First-principles data

A $\mathrm{Sn_{Zr}}$ center in monoclinic ZrO$_2$ (P2$_1$/c, no. 14) (total magnetic moment 1 μB for q = -1 and 0 μB for q = -2) was studied in DD-r2SCAN (remark: one charge is never the lowest (negative U); such barriers missed their lab check, and real ones can be far lower), where its Marcus capture barrier (electron capture at charge -1) equals 0.02 eV.
Ca/Ta co-substituted Pca2₁ HfO$_2$ (Ca on 6.25% of cation sites, Ta on 12.5% of cation sites) (stress-free, one Hf$_{26}$Ta$_4$Ca$_2$O$_{64}$ SQS, homogeneous ferroelectric reversal along the tetragonal-mediated path) was studied in r2SCAN (remark: not checked against measurements), where its switching barrier equals 66.7 meV per formula unit, its energy of the reversed state relative to the start, with the dopants left in place equals -14.7 meV per formula unit and its spontaneous polarization (half the charge switched along c) equals 50.8 μC/cm².
An O atom (in CH3O3S; bonded to S; accepting an H bond from O; one of 2 alike) of the adsorbed product of the step OH* + MeSO3H → O3SMe* + H2O on rutile SnO$_2$(110) hydroxylated to 4.7 terminal OH and 4.7 bridging OH per nm² (adsorbed at a surface density of 0.78 × 10¹⁴ per cm²) was studied in HSE06 ΔSCF on r2SCAN+rVV10 geometries (remark: not checked against measurements; the product may have lower forms), where its core-level O 1s binding-energy shift (relative to O bonded to S in gaseous MeSO3H) equals -1.40 eV.
HCOOH* → CHOH* + O* on Ir(211) precovered with 9.1 CO/nm² (supercell area of 1.09 nm²) was studied in harmonic transition-state theory on RPBE//rev-vdW-DF2 (remark: the barrier may be too high, as the path starts above the reactants' lowest state), where its log10 of the backward rate constant in s⁻¹ (300 °C, per site at unit coverages) equals 10.0 and its log10 of the reaction probability per collision from the gas (300 °C, if the layer doesn't block it) equals -25.5.
Within PBEsol on r2SCAN+rVV10 geometries, a w-AlN(0001) capacitor (Pt(111) electrodes, shorted, V = 0) (8 cation planes thick, fcc Pt strained to fit the film, single domain, with 1/3 F added for each outermost cation at its top interface, at the top electrode) (remark: the same calculation in r2SCAN+rVV10 missed its lab check; an electrode reconstructed; an interface reacted; includes any change in the interface's bonding) is found to have a change in the electron barrier on polarization switching (pointing away from the electrode minus toward it) of 0.17 eV.
V-segregated Cu(111)/Ru(0001) coincidence interface (most stable site, one solute atom per 0.72 nm², matched at 13:12 surface cells, rotated by 16.1°, Ru strained by -2.7% and -2.7%) was studied in r2SCAN (remark: an idealized interface, with no sites tried inside the Ru), where its shortest V-Ru distance from the solute equals 2.32 Å, its shortest V-Cu distance from the solute equals 2.48 Å, its Bader charge of the V solute equals 1.07 e, its Hirshfeld magnetic moment of the V solute equals 0.00 μB and its Voronoi volume of the V solute equals 12.3 Å³.
H interstitial in an amorphous Ga-Zn mixed oxide (Ga:Zn = 1:2 by moles of metal) (simulation cell of 156 atoms, sample ID 4, Fermi level at the conduction band bottom, energies vs. ½H$_2$) was studied in HSE06 (remark: a learned potential made the glass; not checked against measurements; includes a lasting rearrangement of the glass), where its formation energy at the most stable site (charge -1, as a hydroxyl beside two trapped electrons) equals 0.27 eV.
Within transition-state theory on HSE06-D3(BJ)//r2SCAN+rVV10 with a ωB97M-V cluster correction, the etch step (*N)2(*NH)Si(OH) + H2O(g) + H2O(g) → (*N)(*NH)Si(OH)2 + *NH + H2O(g) (H2O breaking the Si-N back bond (to *N), with a second H2O as the proton's relay) on β-phase Si$_3$N$_4$ (0001) surface functionalized with OH at 6.0 groups/nm² and NH at 6.0 groups/nm² (cell area 1.50 nm²) (remark: r2SCAN+rVV10 missed its lab check on barriers; the surface is metastable, as it has a lower form) is found to have a log10 of the rate constant of crossing the barrier in s⁻¹ (from the adsorbed state, 25 °C) of -25.8, a log10 of the rate constant of crossing the barrier in s⁻¹ (from the adsorbed state, 250 °C) of -9.9 and a log10 of the rate constant of crossing the barrier in s⁻¹ (from the adsorbed state, 600 °C) of -1.5.
Within r2SCAN with semicore states, an O atom (bonded to 1 In, 1 Ga and 2 Zn at 1.86 to 2.46 Å) in a-InGaZnO (In:Ga:Zn = 3:2:1) (quenched structure 4, no defects) (remark: such values missed their lab check; a learned potential made the glass) is found to have a quadrupole coupling C_Q of ¹⁷O of 3.91 MHz.
Within r2SCAN with semicore states, an O atom (bonded to 2 Ga and 1 Zn at 1.78 to 2.32 Å) in a-GaZnO (Ga:Zn = 5:1) (quenched structure 5, no defects) (remark: such values missed their lab check; a learned potential made the glass) is found to have a quadrupole coupling C_Q of ¹⁷O of 5.33 MHz.
the splitting of surface-bound MoO$_2$Cl$_2$ into adsorbed MoOCl$_2$ and one oxygen adatom on the silicon-terminated (110) face of Mo$_3$Si precovered with 7.4 chlorine atoms per square nanometer (supercell area of 1.35 nm²) was studied in rev-vdW-DF2 (remark: this method missed its lab check on clean surfaces' barriers; the layer rearranges into a higher form than its reference, and a lower one may exist; any barrier to entering the layer is left out), where its energy of the transition state relative to the gas-phase reactant equals -0.62 eV.
$\mathrm{La_{Zr}}$-$\mathrm{Si_{Hf}}$ in ZrHfO$_4$ (Pc, no. 7) (polar orthorhombic phase, Hf and Zr in alternate (001) planes, charge 0, spin 1/2, about C1 symmetry, nucleus: La with 8 O at 2.31 to 2.72 Å, part of the defect, 4.41 Å from the atom with the most spin) was studied in PBEsol on HSE06 geometries (remark: a lower, rearranged state exists), where its net spin on the atom (in its Voronoi cell) equals 0.000 electrons.
one Cd atom on a free-standing octahedral (1T) PtSe$_2$ monolayer missing one Se atom from the upper face and a nearest Se atom from the lower face (where the adatom comes to rest) was studied in r2SCAN+rVV10, where its Bader charge of Cd equals 0.59 e, its Hirshfeld moment of Cd equals 0.00 μB, its net spin moment equals 0.0 μB and its shortest Cd-Pt distance equals 2.60 Å.
Within LAK on r2SCAN geometries, an O atom (bonded to 3 In; 3.80 Å from the defect) at an O vacancy (charge +2; the missing O was bonded to 4 In; nearest metals In at 2.2 Å, In at 2.6 Å, In at 2.7 Å, In at 2.8 Å and In at 3.6 Å) in In$_2$O$_3$ (amorphous) (remark: such values missed their lab check; a learned potential made the glass; includes a lasting rearrangement of the glass; the sign means little, as η is near 1) is found to have a quadrupole coupling C_Q of ¹⁷O of 3.71 MHz.
Within ωB97M-V//r2SCAN+rVV10 with a CCSD(T) cluster correction, the ligand transfer F* + BI3 → I* + BFI2, which hands I to a top Si atom (originally bonded to 3 O and 1 F) on alpha-cristobalite SiO$_2$ (101) surface bearing 4.9 F per square nanometre (1.63 nm² supercell) (remark: not checked against measurements) is found to have an adsorption energy before reaction (negative if bound) of -0.43 eV, a reaction energy (from the separated reactants to the separated products) of 0.08 eV, a reaction energy (from the separated reactants to the adsorbed products, before desorption) of -0.33 eV and a desorption energy of the gaseous product of 0.40 eV.
the attack of an F⁻ ion on GeH(GeH$_3$)F–H (a cluster mimicking germanium) with Ge–H bond cleavage under aqueous conditions (with 3 extra explicit water molecules and 1 M etchant, via a direct route with no adduct, other than the lowest route identified) was studied in ωB97M-V/C-PCM//B3LYP-D4 (remark: this method missed its lab check; ωB97M-V's barriers for Ge and SiGe are far above those from measured etch rates), where its Gibbs energy barrier at 25 °C (largest rise from the reactants or any minimum reached first) equals 176.0 kJ/mol.
Within binary-encounter-Bethe (BEB) theory on G0W0 levels//ωB97X-D3(BJ), gaseous Al(tBu)3 (name: tris(tert-butyl)aluminium) (remark: not checked against measurements) is found to have an electron energy at the peak of the ionization cross section of 70 eV.
Within r2SCAN, W on Pt's site at the top of the slip by 1/6[11-2] on (111) in Pt (Fm-3m) (remark: not checked against measurements; the reference site may not be converged) is found to have a segregation energy (on the site nearest the fault plane, negative if bound) of -0.028 eV, a segregation energy (on the lowest site near the fault, negative if bound) of -0.045 eV and a change in the fault energy per 1% of sites (estimated for a dilute random solution) of -5.3 mJ/m².
Within r2SCAN+rVV10, the band of the skeletal bend at N bonded to two C, Ge and Hf (mixed with the skeletal bend at Ge bonded to three Ge and N; skeletal bend at CH2 bonded to C and N; the 3rd highest in wavenumber of 3 such; one mode per cell) at the reacting site after the step Hf(NEtMe)4 → Hf(NEtMe)3* + NEtMe* on bare buckled-dimer Ge(100)-p(2×2) surface (1.3 nm² surface cell) (remark: the product may have lower forms) is found to have a harmonic wavenumber of 399 cm-1 and a harmonic wavenumber with D in place of H of 351 cm-1.
Nb on Hf's site next to Y on Hf's site in monoclinic HfO2 (P21/c) (in its lowest form at each charge) was studied in r2SCAN (remark: not checked against measurements), where its relaxation volume (charge -1, Fermi level at the valence band top) equals 6.4 Å³ and its relaxation volume (charge -1, Fermi level at the conduction band bottom) equals 5.5 Å³.
Within r2SCAN+rVV10, polar orthorhombic (Pca21) Hf0.5Zr0.5O2 with Y on 3.12% of the cation sites and H on 1.56% of the anion sites (stress-free, one quasi-random Zr16Hf15YO63H cell, uniform polarization reversal with oxygen crossing the cation planes, through Pbcm) (remark: this method missed its lab check; real films switch at far lower fields) is found to have an intrinsic coercive field from the path's steepest slope (forward) of 15.1 MV/cm and an intrinsic coercive field from the path's steepest slope (backward) of 15.1 MV/cm.
The reaction Pb (adatom) + As (top layer) → Pb (top layer) + As (adatom) (incorporation of an adatom) on adsorbate-free As-terminated Si(001) surface with 2×1 periodicity (2.36 nm² supercell) was studied in rev-vdW-DF2//r2SCAN+rVV10 (remark: not checked against measurements), where its incorporation energy (negative if favourable) equals 1.11 eV.
An O atom (of a hydroxyl; neighbours Ga at 1.98 Å (which has 4 O), Zn at 2.05 Å (4 O), In at 2.23 Å (6 O); H at 1.023 Å; 1.02 Å from the defect) at interstitial H (charge +1; as a hydroxyl; nearest metals Zn at 2.4 Å, Ga at 2.5 Å, In at 2.6 Å, In at 2.8 Å and In at 2.9 Å) in a-InGaZnO (In:Ga:Zn = 4:1:1) (convolved with a 1 eV broadening function, energies calibrated on the observed peak of ZnO) was studied in LAK with a full core hole on r2SCAN geometries (remark: such values missed their lab check; a learned potential made the glass), where its onset of the O K-edge absorption (where the cross-section reaches 0.25 Mb) equals 533.90 eV, its centroid of the O K-edge absorption (over 528 to 548 eV) equals 539.64 eV, its peak energy of the O K-edge absorption (1st of 3 peaks) equals 536.0 eV, its peak energy of the O K-edge absorption (2nd of 3 peaks) equals 537.9 eV and its peak energy of the O K-edge absorption (3rd of 3 peaks) equals 539.6 eV.
gaseous SnH2(NCMe) (name: (acetonitrile)dihydridotin) was studied in G0W0@ωB97X-D3(BJ)//ωB97X-D3(BJ) (remark: not checked against measurements), where its binding energy of occupied level 2 (counted from the highest, with levels of like energy grouped) equals 9.8 eV, its binding energy of occupied level 3 (counted from the highest, with levels of like energy grouped) equals 13.4 eV, its binding energy of occupied level 4 (counted from the highest, with levels of like energy grouped) equals 13.6 eV, its binding energy of occupied level 5 (counted from the highest, with levels of like energy grouped) equals 13.8 eV, its binding energy of occupied level 6 (counted from the highest, with levels of like energy grouped) equals 16.8 eV and its binding energy of occupied level 7 (counted from the highest, with levels of like energy grouped) equals 17.1 eV.